[DFT (r2SCAN)] lithium copper beryllium sulfide Li3CuBeS3 (Cm): bulk modulus B = 55 GPa
[DFT (r2SCAN)] Ni-Pt compound Ni5Pt2 (C2/m): maximum on-site magnetic moment = 0.89 μB, net magnetization = 0.65 T, spin polarization ratio at the Fermi energy (absolute value) = 75 %, lowest energy among non-FM spin configurations, referenced to FM = 60 meV per magnetic atom
[DFT (r2SCAN)] niobium manganese cobalt silicide Nb2MnCoSi2 (Pmc2_1): stabilisation energy of non-collinear magnetic order with respect to the lowest-energy collinear order = 0.0 meV per magnetic atom, energy lowering due to spin noncollinearity with the structure frozen = 0.0 meV per magnetic atom, E(lowest coplanar or collinear) − E(noncoplanar) = 0.0 meV per magnetic atom, stabilization energy of the most stable spin configuration found, collinear or not, relative to the trial's own configuration = 0.0 meV per magnetic atom, resultant moment per magnetic site with spin orientations relaxed = 0.00 μB, magnetisation μ₀M with spins free to rotate = 0.00 T
[DFT (r2SCAN)] manganese gallium phosphide Mn2Ga6P (P-42_1m) (remark: the magnetic order is undecided): magnetic moment per atom = 0.0 μB per atom
[DFT (r2SCAN)] NbMn6Al6Si8 (C2): maximum on-site magnetic moment = 1.89 μB, net magnetization = 0.00 T, spin polarization ratio at the Fermi energy (absolute value) = 0.00 %
[r2SCAN+U] indium molybdenum oxide InMoO3 (R32): shear elastic modulus = 67 GPa, Young modulus = 180 GPa
[DFT (r2SCAN)] Ca-Hf-Pd compound CaHf5Pd (Cmcm): volume per atom = 22 Å^3/atom
[r2SCAN+rVV10] magnesium tantalum antimonide Mg2Ta13Sb20 (C2/m), no spin: calculated electronic band gap = 0.0 eV